| compound | space group | case | method | remark | surface energy [J/m2] |
|---|---|---|---|---|---|
| tetragonal nickel zinc arsenide (NiZnAs) | No. 129 | (001) surface plane, 5.5 Å thick layer | OFR2 | doubtful: it includes the strain energy of another functional's geometry | 0.99 |
| tetragonal yttrium tantalum nitride (Y4TaN5) | No. 79 | (110) surface plane, 21.1 Å thick layer | r2SCAN | - | 1.88 |
| tetragonal Ti2Pt intermetallic | No. 139 | (100) surface plane, 11.0 Å thick layer | r2SCAN+SOC | - | 2.42 |
| Sr2Cu3Al6 | P-62m | (10-10) surface, 20.1 Å film | r2SCAN | - | 0.91 |
| PdCo3SiGe3 | Cm | (010) surface, 5.4 Å film | SevenNet-l3i5 (machine-learned potential) | doubtful: the cell's symmetry or starting geometry may have kept it from a lower structure | 1.18 |
| orthorhombic gallium aluminum arsenide (GaAl2As3) | No. 31 | (100) surface plane, 4.0 Å thick layer | r2SCAN | - | 0.65 |
| cubic TiVMoCo intermetallic | No. 216 | (110) surface plane, 4.2 Å thick layer | LDA | doubtful: it includes the strain energy of another functional's geometry | 2.74 |
| tetragonal CaRuNiGa2 intermetallic | No. 119 | (100) surface plane, 6.2 Å thick layer | PBEsol | - | 1.58 |
| AuCu2 | I41/amd | (001) surface, 23.0 Å film | optB86b-vdW | doubtful: it includes the strain energy of another functional's geometry | 1.37 |
| rhombohedral Zn5SSe3Te (11-20) surface | No. 160 | 8.0 Å thick layer | r2SCAN+rVV10+SOC | doubtful: it includes the strain energy of another functional's geometry | 0.47 |
| monoclinic Au4Ag5In intermetallic | No. 12 | (100) surface plane, 7.2 Å thick layer | r2SCAN | - | 1.06 |
| rhombohedral CdIn4Sb4S (11-20) surface | No. 160 | 6.8 Å thick layer | r2SCAN | - | 0.42 |